Computed values

Crystal & Symmetry & System & Method & Remark & Result \\
\hline
beta-FeB(001) slab & Pnma & 4.0 Å thick film & PET-OMat-S (machine-learned potential) & - & surface energy 2.80 J/m² \\
C1 Si3 & R-3m & neutral Si vacancy defect (next to 3 C), 32-site supercell & PBEsol & - & density of states within about 0.4 eV of the Fermi level 0.263 states/eV per atom \\
S2 Ta1 & - & Se on the S site in a sheet, 1/24 substitution & r²SCAN & - & lattice constant a 3.389 Å; height between the outermost atoms 3.255 Å; mean distance from the doped site to its 3 nearest neighbours 2.597 Å; change in area per atom 0.229 % \\
ordered In0.5Ga0.5N(010) slab & Pmc2_1 & 11.8 Å thick film & PBE & - & ionization potential 5.09 eV \\
Ni1 Rb2 Te2 & C2/m & - & HSE06 & - & computed widest gap near the Fermi level 1.368 eV; computed gap between filled and empty levels 1.368 eV \\
As1 O4 P1 & Pnma & 2D slab, number of layers: 3 & HSE06@PBE & - & computed band gap 5.87 eV \\
Mo1 S1 Te1 & Cm & 2D slab, number of layers: 2 & PBE0@PBE & doubtful & electron affinity 2.94 eV \\
Ge1 Si6 Sn5 & P31m & - & PET-OMat-S (machine-learned potential) & - & shear modulus (Hill average) 36.93 GPa; Young's modulus (Hill average) 90.59 GPa; highest zone-centre vibration of the computed cell 422.4 cm⁻¹; energy of mixing from SiGe and SiSn in the P-6m2 structure 9.307 meV/atom; Poisson's ratio (Hill average) 0.226; Vickers hardness (empirical estimate) 5.577 GPa \\
Nb1 S2 Sn1 & P6_3/mmc & neutral Nb vacancy defect, relative to the pure elements, supercell of 32 atoms & PET-MAD-S 1.6 (machine-learned potential) & - & defect formation energy 4.90 eV \\
ordered Ge0.5Si0.5O2 & C2 & Al on the Si site, 1/6 substitution & PBE+D3 & - & computed widest gap near the Fermi level 3.827 eV; computed gap between filled and empty levels 0.030 eV \\
ordered In0.5Ga0.5S & P-6m2 & neutral interstitial Li, relative to the pure elements, supercell of 32 atoms & r2SCAN+D3(BJ) & doubtful & defect formation energy -0.70 eV \\
Al5 Ga1 N6 & - & thin (10-10)-oriented layer, thickness ≈ 9 Å, indexed as {11-20} in the underlying hexagonal cell & r²SCAN & - & electron affinity 2.65 eV \\
Mo1 Re1 S2 Te2 & Imm2 & W on the Mo site, 1/4 substitution & r2SCAN+D3(BJ)-ATM & doubtful: it includes the strain energy of another functional's geometry & substitution energy 0.46 eV \\
ordered InSe0.75S0.25 & C2/m & 2D slab, number of layers: 2 & r2SCAN+D4 & - & electron affinity 4.38 eV \\
Co1 Ta2(101) slab & I4/mcm & 9.7 Å thick film & r²SCAN & doubtful: it includes the strain energy of another functional's geometry & surface energy 2.99 J/m² \\
Ni5 Pt1 & C2/m & - & PBEsol & - & shortest distance between two atoms 2.413 Å \\